Computed values

PBE+D3(BJ) run on monoclinic SnTiS4 (C2/m, #12), 2D sheet, 1 layer finished: CBM depth below vacuum = 6.28 eV